Simulation summary

tetragonal TiWCo2 (P4/mmm) was studied in MACE-MPA-0 (machine-learned potential) (remark: without LO-TO splitting), where its highest Γ-point phonon frequency equals 227 cm-1.
Experimentally, SiO2 (amorphous) has an electron mass of 0.5 m_e (film, tunnelling effective mass, thermally grown thin oxide, Fowler-Nordheim tunnelling). SiO2 (C2) (-2% uniaxial strain along [010]) was studied in PBE+D3(BJ), where its electron band mass equals 0.58 m_e.
monoclinic Y2Sc2AlIn3N8 (P2) (-1.5% strain applied along the [001] axis) was studied in GGA-PBE, where its E_strain equals 2.514 meV/atom and its σ_uniaxial (tensile > 0) equals -4.277 GPa.
As measured, unstrained GaN (hexagonal, P63mc) has a hole mass of 0.8 m_e (300 K). Within r²SCAN, zincblende gallium mononitride (F-43m) (under biaxial strain of +1% in the (110) plane) is found to have a direction-averaged hole mass mh (harmonic mean) of 0.374 m_e, an E_strain of 2.992 meV/atom and a half-trace of the in-plane stress tensor (compression negative) of 4.175 GPa.
orthorhombic KAgAl2F8 (Cmmm) was studied in GGA-PBEsol, where its direction-averaged hole mass mh (harmonic mean) equals 3.247 m_e.
Within GGA-PBE, orthorhombic magnesium zirconium trioxide (Pnma) is found to have a direction-averaged hole mass mh (harmonic mean) of 0.882 m_e.
tetragonal iron trigallide (P4_2/mnm) was studied in GGA-PBE, where its direction-averaged hole mass mh (harmonic mean) equals 1.684 m_e.
Within GGA-PBEsol, trigonal ordered Al0.5Ga0.5As (P3m1) (in the unit cell of AlGaP2) is found to have a direction-averaged hole mass mh (harmonic mean) of 0.238 m_e.
Within r²SCAN, hexagonal Cs5NaSe3 (P-62m) (remark: doubtful) is found to have a direction-averaged hole mass mh (harmonic mean) of 1.010 m_e.
Within PET-OMat-S (machine-learned potential), hexagonal Mg2CrB6 (P6/mmm) is found to have a compression modulus of 174 GPa.
Within LDA, rhombohedral Ga4TeSe2S (R3m) is found to have a direction-averaged hole mass mh (harmonic mean) of 0.327 m_e, an isotropic shear modulus μ (Hill approximation) of 20.37 GPa, an E_Hill of 50.47 GPa, a stiffness matrix element C11 of 100.6 GPa and a stiffness matrix element C12 of 25.82 GPa.
tetragonal scandium orthotantalate (P-4m2) (at a pressure of 7.5 GPa) was studied in LDA, where its mean atomic volume equals 9.7 A^3/atom.